Computed values

SrAgSeF(100) surface (space group P4/nmm), 4.2 Å film; PBEsol; conduction band minimum below the vacuum level: 3.42 eV
BaSrZnAs2 (space group P3m1), (11-20) surface, 4.4 Å film; PBEsol; VBM depth below vacuum: 3.04 eV
elemental iron, film, in (001) orientation,, about 14 Å thick, with Cu for the outermost Fe; PBE (remark: doubtful); net spin moment: 0.58 μB/atom
CoZnOS(11-20) surface (space group P3m1), 5.2 Å film; LDA (remark: doubtful: it includes the strain energy of another functional's geometry); γ_surf: 0.47 J m-2
ScSbSe2Te (space group R3m), two-dimensional structure, 3 layers; optB88-vdW (remark: doubtful); VBM depth below vacuum: 6.48 eV
ordered Si2Ge0.5Sn0.5C (space group Pm); PET-MAD-S 1.6 (machine-learned potential); bulk modulus B0: 109 GPa
PdAu2Cu3Sn6 (space group R3); WC (remark: doubtful: it includes the strain energy of another functional's geometry); alloy formation enthalpy from the R3 parent compounds AuCuSn2 and PdCuSn2: -14.24 meV atom⁻¹
dolomite-type BaB2TiO6 (space group R-3); PBE; static dielectric constant ε0: 18.7 [observed: static permittivity = 11.5 (ceramic, microwave frequency)]
ordered Ge0.7Si0.3 (space group Imm2); GFN1-xTB (tight binding); bulk modulus B0: 74 GPa
NiAs-type PtSn(10-10) surface (space group P63/mmc), 7.1 Å film; r2SCAN; average distance from each atom to its closest neighbor: 2.687 angstrom; film thickness (nucleus to nucleus): 5.627 angstrom; minimum atomic pair distance r_min: 2.672 angstrom
Cd3S2Se (space group Cm), neutral vacancy on the cadmium sublattice (site 5 of 6), 36-atom cell; PW91 (remark: doubtful); total magnetization of the cell: 0.316 μ_B; largest local magnetic moment (spin contribution): 0.061 μ_B
ordered Ga0.5Al0.5N(11-20) surface (space group P3m1), 9.4 Å film; PBEsol; VBM depth below vacuum: 5.87 eV
alpha-gadolinium metal(0001) surface, 8.5 Å film; RPBE; largest local magnetic moment (spin contribution): 8.318 μ_B
Ta3CN2(010) surface (space group Amm2), 13.5 Å film; WC; workfunction: 4.37 eV
ordered Cd0.2Mg0.1Zn0.7Te (space group Pm); SevenNet-l3i5 (machine-learned potential); mean atomic volume: 31.4 Å³ per atom
Pb2AlTaO6 (space group P4/mmm), ruthenium-on-tantalum substitution, 1 in 4; PBE (remark: doubtful); substitution energy E_sub: 7.39 eV